Calculated properties

compound & system & functional & ⁶⁹Ga quadrupole coupling constant [MHz] & electric field gradient asymmetry parameter & atomic spin population (Voronoi partitioning) [electrons] & site-projected net spin of s character (PAW sphere) [electrons] & l = 1 component of the spin population in the atom's PAW sphere [electrons] & d-orbital spin population in the atom's PAW sphere [electrons] \\
\hline
gallium nitride (GaN) & aluminum–calcium complex (Al$_\text{Ga}$–Ca$_\text{Ga}$), charge +1, spin 1, about C1 symmetry, nucleus: Ga with 4 N at 1.93 to 1.96 Å, 1.96 Å from the atom with the most spin & HSE & 22.6 & 0.19 & -0.008 & -0.006 & -0.011 & 0.008 \\